Task: estimate the rVV10 result for a nanosheet of Ni3GeTe2 [P63/mmc] (1 layer).
Answer: calculated bandgap energy 0.0 eV